Simulation summary

LaPdAuSn2 (space group P4/nmm) by r2SCAN => density of states N(E) averaged over approximately EF ± 0.4 eV 0.401 states/eV per atom
CsEuS₂(112̄0) surface (space group R3̄m, no. 166), 4.1 Å film by SCAN+rVV10 (remark: doubtful: it includes the strain energy of another functional's geometry) => surface formation energy 0.53 J m-2
Hf2NbPd9 (space group P4/mmm), Ti substituting for Hf, 1 in 4 by r2SCAN => cell length a 3.956 Å, unit-cell edge length c 11.88 Å, avg. dopant–NN distance (12 neighbors) 2.793 Å, relative change in mean atomic volume -0.865 %
ZrIr₂Zn (space group Fm3̄m, no. 225), palladium-on-iridium substitution, 1 in 16 by LDA => density of states N(E) averaged over approximately EF ± 0.4 eV 0.330 states/eV per atom
La₈P₃Se₅ (space group R3̄m, no. 166) by r2SCAN => cell length a 8.594 Å, unit-cell edge length c 21.22 Å
ZnTe (space group P6₄22, no. 181), cobalt-on-zinc substitution, 1 in 12 by PBEsol (remark: doubtful: the moment doesn't fit the electron count, so bands are partly filled on this k-mesh) => total magnetic moment per cell 2.87 μB, max. atomic spin moment ms 1.999 μB
PaP₂ (space group P4/nmm, no. 129), yttrium-on-protactinium substitution, 1 in 8 by EV93 (remark: doubtful) => density of states N(E) averaged over approximately EF ± 0.4 eV 0.684 states/eV per atom
Zr₂Nb₂Pd(101) surface (space group I4/mmm, no. 139), 6.5 Å film by r2SCAN => work function Φ 3.23 eV